{"formula": "low-density amorphous InGaZnO₄ (5.24 g/cm³)", "case": "Ga atom (bonded to 4 O; 2.24 Å from the defect) at an O vacancy (charge +2; the missing O was bonded to 1 In and 2 Ga; nearest metals Ga at 1.9 Å, Ga at 2.2 Å, In at 2.7 Å, Ga at 3.2 Å and Zn at 3.5 Å)", "xc": "r2SCAN", "remark": "such values missed their lab check; a learned potential made the glass", "⁷¹Ga quadrupolar coupling constant C_Q [MHz]": 16.9, "electric field gradient asymmetry parameter": 0.58}